DFT results

Crystal, Space group, Case, Method, Result
Ti2NiAl3, P63/mmc, "(10-10) surface plane, film 13.2 angstroms in thickness", LDA, magnetic moment per atom 0.00 μB per atom
TiVCSi, Pmm2, "neutral C vacancy, 32-atom cell, from the pure elements", PET-OMAD-S (machine-learned potential), E_form 1.26 eV
BaBi2O4, C2/m, "two-dimensional crystal, thickness of 2 layers", r2SCAN+D4, electron affinity 1.70 eV
RuIr, I41/amd, "(110) surface plane, film 9.4 angstroms in thickness", LDA, density of states N(E) averaged over approximately E_F ± 0.2 eV 1.284 states/eV per atom
C15 CePt2, -, -, MVS, density of states N(E) averaged over approximately E_F ± 0.4 eV 0.940 states/eV per atom; electron spin polarization in an energy window around E_F 46.04 %; maximum local spin moment 1.073 Bohr magnetons
Pd8Cu3, C2/m, "(001) surface, 9.4 Å film", PBEsol, work function φ 4.66 eV
FeCuAl, P4/nmm, -, r2SCAN, lattice parameter a 2.977 Å; c-axis lattice parameter 8.355 Å; volumetric mass density 6.567 g/cc; average nearest-neighbour interatomic distance 2.494 Å; minimum interatomic distance 2.430 Å
AuInTe4, P-1, -, MACE-MPA-0 (machine-learned potential), shear modulus (VRH average) 13.26 GPa; VRH-averaged elastic modulus E 34.70 GPa; Poisson's ratio from the Hill-averaged bulk and shear moduli 0.309; longitudinal acoustic velocity (polycrystalline average) 2.541 km s⁻¹; shear sound speed (polycrystalline) 1.336 km s⁻¹; elastic Debye temperature θ_D 142.2 K